crystal  case  functional  remark  metastable transition level ε(4+/3+) measured from the VBM [eV]
wurtzite aluminum nitride  carbon-calcium pair (C_N–Ca_Al)  r2SCAN meta-GGA  C_N–Ca_Al(+4) may not be converged  0.47